Calculated properties

formula, system, method, remark, result
"Sc-doped GaP (F-43m, 7.7×10²⁰ cm⁻³, 3.12% of Ga sites substituted)", "periodically repeated neutral dopants, lattice constants fixed at the undoped r2SCAN values, no SOC", LAK on r²SCAN geometries, not checked against measurements, dopant-induced VB edge shift (host-core reference) -0.065 eV; band-unfolding weight of the VBM state 97 %; Sc contribution to the valence band maximum 3.2 %; doping-induced conduction band edge shift (aligned at the host cores) -0.180 eV; CBM spectral weight 59 %; fraction of the conduction band edge state on scandium 39 %
α-phase Ga₂O₃ (space group R-3c) with 6.25% of the Ga atoms replaced by Ge (2.6×10²¹ cm⁻³), "periodically repeated neutral dopants, lattice constants fixed at the undoped r2SCAN values, no SOC", TASK on r²SCAN geometries, not checked against measurements, dopant-induced VB edge shift (host-core reference) -0.077 eV; band-unfolding weight of the VBM state 97 %; Ge contribution to the valence band maximum 0.1 %; doping-induced conduction band edge shift (aligned at the host cores) -0.329 eV; CBM spectral weight 96 %; fraction of the conduction band edge state on germanium 7.9 %